Computed values

compound; space group; system; theory; result
tetragonal iridium palladium nickel germanide IrPd₂NiGe₂; P4/nmm, tetragonal; Pd-site In (9-fold site), 12.5% In-doped; GGA-PBEsol; "lattice constant a 3.798 Å; lattice constant c 12.27 Å; mean distance from the doped site to its nearest neighbour 2.595 Å; change in volume per atom 2.452 %"
monoclinic barium silver sulfide BaAg₂S₂; C2/m, monoclinic; S-site As, 8.33% As doping, -3% biaxial strain in the (10-10) plane; GGA-PBEsol; "lattice constant a 7.700 Å; lattice constant b 4.185 Å; lattice constant c 6.933 Å; mean distance from the doped site to its 4 nearest neighbours 2.576 Å; change in volume per atom 0.502 %"
D022 Al₃Hf; I4/mmm, tetragonal; Al-site Pb (site 1 of 2), on 1 of 27 sublattice sites; GGA-PBE; "lattice constant a 3.967 Å; lattice constant c 8.974 Å; mean distance from the doped site to its 12 nearest neighbours 2.998 Å; change in volume per atom 1.775 %"
Al3As2Sb; Imm2; -; GGA-PBEsol; "lattice constant a 4.132 Å; lattice constant b 12.38 Å; lattice constant c 5.832 Å; density 3.923 g/cm³; mean distance to the nearest neighbour 2.492 Å; shortest distance between two atoms 2.465 Å"
Ba2LaNbO6; C2/m; -; GGA-PBEsol; "lattice constant a 10.43 Å; lattice constant b 6.040 Å; lattice constant c 6.132 Å"
monoclinic GaInAsSb; Pm, monoclinic; Sb-site S (next to 3 Ga and 1 In), 12.5% S-doped; GGA-PBEsol; "lattice constant a 6.077 Å; lattice constant b 4.288 Å; lattice constant c 8.607 Å; mean distance from the doped site to its 4 nearest neighbours 2.549 Å; change in volume per atom -1.118 %"
monoclinic tungsten molybdenum sulfide WMoS₄; C2/m, monoclinic; -; PBE+D3(BJ); "lattice constant a 24.80 Å; lattice constant b 3.151 Å; lattice constant c 5.459 Å; density 6.514 g/cm³; mean distance to the nearest neighbour 2.402 Å; β of the conventional cell 102.7 °"
LiAuSn; -; (10-10) film, about 8 Å thick; GGA-PBE; "lattice constant a 4.743 Å; lattice constant b 6.145 Å; mean distance to the nearest neighbour 2.830 Å; height between the outermost atoms 6.931 Å"
orthorhombic titanium vanadium oxide TiV₃O₈; Cmmm, orthorhombic; O-site Cl (site 3 of 3), on 1 of 16 sublattice sites; r2SCAN meta-GGA; "lattice constant a 6.332 Å; lattice constant b 6.947 Å; lattice constant c 5.819 Å; mean distance from the doped site to its 3 nearest neighbours 2.399 Å; change in volume per atom 7.787 %"
Sb₄S₃Te₃; -; Te-site Br (site 1 of 3) in a sheet, on 1 of 6 sublattice sites; GGA-PBEsol; "lattice constant a 3.982 Å; lattice constant b 7.214 Å; height between the outermost atoms 7.204 Å; mean distance from the doped site to its 6 nearest neighbours 3.100 Å; change in area per atom 1.900 %"
Hf4TaC5; I4/m; Cl substituting for C (next to 4 Hf and 2 Ta), 20% Cl; r2SCAN meta-GGA; "lattice constant a 7.458 Å; lattice constant c 4.751 Å; mean distance from the doped site to its 6 nearest neighbours 2.523 Å; change in volume per atom 8.992 %"
trigonal Ge₂SbScSe₅; P3m1, trigonal; -; rev-vdW-DF2; "lattice constant a 3.961 Å; lattice constant c 15.98 Å; density 5.406 g/cm³; mean distance to the nearest neighbour 2.745 Å; mean spacing of the layers 15.98 Å"
monoclinic GeSi₂N₄; P2₁/m, monoclinic; -; GGA-PBE; "lattice constant a 7.788 Å; lattice constant b 2.983 Å; lattice constant c 7.819 Å; density 3.888 g/cm³; mean distance to the nearest neighbour 1.757 Å; β of the conventional cell 119.7 °"
orthorhombic zirconium titanium oxide ZrTi₃O₈; C222, orthorhombic; -; GGA-PBEsol; "lattice constant a 5.405 Å; lattice constant b 9.893 Å; lattice constant c 5.414 Å"
triclinic chromium titanium zirconium nitride CrTi₂ZrN₄; P1, triclinic; Ti-site Ru (site 2 of 2), on 1 of 8 sublattice sites; GGA-PBEsol; "lattice constant a 3.055 Å; lattice constant b 5.096 Å; lattice constant c 5.315 Å; mean distance from the doped site to its 6 nearest neighbours 2.141 Å; change in volume per atom 0.024 %"
rhombohedral Sn₂Si₂CGe₃; R3m, rhombohedral; -; GGA-PBEsol; "lattice constant a 3.917 Å; lattice constant c 38.88 Å"